Compound & Symmetry & System & Theory & Remark & Result & measured \\
\hline
ordered Nb$_{0.5}$Ta$_{0.5}$N & No. 187 & - & PBEsol & doubtful & D(E) averaged from about 0.2 eV below to about 0.2 eV above E$_F$ 0.069 states/eV per atom & - \\
PdAuSn8 & C222 & - & revPBE & doubtful & D(E) averaged from about 0.2 eV below to about 0.2 eV above E$_F$ 0.437 states/eV per atom & - \\
Sr$_2$HfMnO$_6$ & No. 123 & started as Pmmm & PBEsol & doubtful & D(E) averaged from about 0.2 eV below to about 0.2 eV above E$_F$ 0.143 states/eV per atom; spin polarisation of the electronic states near the Fermi level 94.78 % & - \\
BaHgBi & P63/mmc & at 1 GPa & r2SCAN & - & D(E) averaged from about 0.2 eV below to about 0.2 eV above E$_F$ 0.461 states/eV per atom & - \\
AgCu$_2$Pb & No. 216 & on the lattice of AgCu2Sn & PBE & - & D(E) averaged from about 0.2 eV below to about 0.2 eV above E$_F$ 0.221 states/eV per atom; mean Fermi speed 11.13 10⁵ m/s & - \\
Heusler MnAu$_2$Al & - & - & LDA & - & D(E) averaged from about 0.2 eV below to about 0.2 eV above E$_F$ 0.396 states/eV per atom; mean Fermi speed 7.802 10⁵ m/s; spin polarisation of the electronic states near the Fermi level -22.70 %; maximum local spin moment 3.617 Bohr magnetons & - \\
L10 NiFe & - & +3% biaxial strain in the (110) plane, other dimensions held & LDA & - & D(E) averaged from about 0.2 eV below to about 0.2 eV above E$_F$ 0.739 states/eV per atom; mean Fermi speed 3.937 10⁵ m/s; spin polarisation of the electronic states near the Fermi level -20.88 %; maximum local spin moment 2.401 Bohr magnetons; ΔE vs. the undeformed cell 28.06 meV per atom; average in-plane stress (tensile positive) 13.32 GPa & unstrained Fe0.5Ni0.5 (alloy, Fm-3m): ordered moment = 2.6 μB (for Fe, neutron diffraction and magnetometry) \\
YTlGe & No. 63 & - & PBE & - & D(E) averaged from about 0.2 eV below to about 0.2 eV above E$_F$ 0.510 states/eV per atom & - \\
Ru2PtNiSi4 & Pm & - & PBEsol & - & D(E) averaged from about 0.2 eV below to about 0.2 eV above E$_F$ 0.212 states/eV per atom & - \\
CoPt$_2$Si$_6$ & No. 139 & - & PBEsol & - & D(E) averaged from about 0.2 eV below to about 0.2 eV above E$_F$ 0.167 states/eV per atom & - \\
PtAu & No. 187 & - & PBEsol & - & D(E) averaged from about 0.2 eV below to about 0.2 eV above E$_F$ 0.518 states/eV per atom; mean Fermi speed 7.126 10⁵ m/s & - \\
LiAg$_2$Al & No. 123 & +0.5% biaxial strain in the (001) plane & PBE+SOC & - & D(E) averaged from about 0.2 eV below to about 0.2 eV above E$_F$ 0.256 states/eV per atom; mean Fermi speed 12.03 10⁵ m/s & - \\
MoTiC$_2$ & No. 156 & on the lattice of MoSiC2 & LDA & - & D(E) averaged from about 0.2 eV below to about 0.2 eV above E$_F$ 0.515 states/eV per atom & - \\
CoCuSn$_2$ & No. 164 & -0.5% biaxial strain in the (11-20) plane & PBEsol & - & D(E) averaged from about 0.2 eV below to about 0.2 eV above E$_F$ 0.629 states/eV per atom; mean Fermi speed 5.476 10⁵ m/s; ΔE vs. the undeformed cell 0.533 meV per atom; average in-plane stress (tensile positive) -0.796 GPa & - \\
SnReSe$_4$ & No. 156 & - & PBE & - & D(E) averaged from about 0.2 eV below to about 0.2 eV above E$_F$ 0.494 states/eV per atom; spin polarisation of the electronic states near the Fermi level 56.80 %; maximum local spin moment 1.036 Bohr magnetons & - \\
B2 LaZn & - & - & PBEsol & - & D(E) averaged from about 0.2 eV below to about 0.2 eV above E$_F$ 1.004 states/eV per atom; mean Fermi speed 4.294 10⁵ m/s & - \\
CuSnO$_2$ & No. 99 & - & LDA & doubtful & D(E) averaged from about 0.2 eV below to about 0.2 eV above E$_F$ 0.410 states/eV per atom; mean Fermi speed 3.451 10⁵ m/s & - \\
face-centered cubic cesium & - & - & PBE & - & D(E) averaged from about 0.2 eV below to about 0.2 eV above E$_F$ 1.232 states/eV per atom; mean Fermi speed 5.618 10⁵ m/s; energy relative to bcc -1.56 meV per atom & - \\
Sr$_2$NbTiO$_6$ & No. 123 & - & r2SCAN & - & D(E) averaged from about 0.2 eV below to about 0.2 eV above E$_F$ 0.193 states/eV per atom & - \\
ordered Ta$_{0.6}$Nb$_{0.4}$C & No. 166 & +1% uniaxial strain along [11-20] & PBEsol & - & D(E) averaged from about 0.2 eV below to about 0.2 eV above E$_F$ 0.333 states/eV per atom; ΔE vs. the undeformed cell 1.796 meV per atom; σ (uniaxial, tension positive) 5.131 GPa & - \\
Ni2TlAl & P4/mmm & - & LDA (VWN) & - & D(E) averaged from about 0.2 eV below to about 0.2 eV above E$_F$ 0.477 states/eV per atom; mean Fermi speed 6.520 10⁵ m/s & - \\
rock-salt TiN & Fm-3m & -0.8% uniaxial strain along [111] & LDA & - & D(E) averaged from about 0.2 eV below to about 0.2 eV above E$_F$ 0.392 states/eV per atom; mean Fermi speed 7.453 10⁵ m/s; ΔE vs. the undeformed cell 0.828 meV per atom; σ (uniaxial, tension positive) -3.672 GPa & - \\
CdTe & P63/mmc & - & PBE & - & D(E) averaged from about 0.2 eV below to about 0.2 eV above E$_F$ 0.212 states/eV per atom; mean Fermi speed 4.737 10⁵ m/s & - \\
CdGeAs4P2 & P-6m2 & at 12 GPa & PBE & - & D(E) averaged from about 0.2 eV below to about 0.2 eV above E$_F$ 0.288 states/eV per atom & - \\